{"formula": "Cr–Ir pair (neutral atoms, isolated)", "case": "ΔE = E_pair − ΣE_atom, lowest electronic state identified", "xc": "scalar-relativistic r2SCAN", "remark": "not checked against measurements", "V(r = 0.3 Å) [eV]": 10211.8, "V(r = 0.35 Å) [eV]": 6796.1, "V(r = 0.4 Å) [eV]": 4620.1, "V(r = 0.45 Å) [eV]": 3230.0, "V(r = 0.5 Å) [eV]": 2323.2, "V(r = 0.6 Å) [eV]": 1267.2}
{"formula": "an isolated pair of neutral Cu and Bi atoms", "case": "lowest electronic state found, relative to the separate atoms", "xc": "scalar-relativistic r2SCAN", "remark": "not checked against measurements", "V(r = 0.35 Å) [eV]": 8424.8, "V(r = 0.4 Å) [eV]": 5793.9, "V(r = 0.45 Å) [eV]": 4105.8, "V(r = 0.5 Å) [eV]": 2947.3, "V(r = 0.6 Å) [eV]": 1555.5, "V(r = 0.7 Å) [eV]": 873.0}
{"formula": "Ti–Pt pair (neutral atoms, isolated)", "case": "ΔE = E_pair − ΣE_atom, lowest electronic state identified", "xc": "scalar-relativistic r2SCAN", "remark": "not checked against measurements; r2SCAN's free Ti atom has a configuration that isn't the lowest in CCSD(T); lacks spin-orbit coupling, which matters here", "V(r = 1.6 Å) [eV]": 1.989, "V(r = 1.8 Å) [eV]": -3.111, "V(r = 2 Å) [eV]": -4.688}
{"formula": "O–Mo pair (neutral atoms, isolated)", "case": "ΔE = E_pair − ΣE_atom, lowest electronic state identified", "xc": "scalar-relativistic Hartree-Fock", "remark": "not checked against measurements", "V(r = 0.15 Å) [eV]": 11014.5, "V(r = 0.2 Å) [eV]": 6482.0, "V(r = 0.25 Å) [eV]": 4078.1, "V(r = 0.3 Å) [eV]": 2666.3, "V(r = 0.35 Å) [eV]": 1810.8, "V(r = 0.4 Å) [eV]": 1275.9}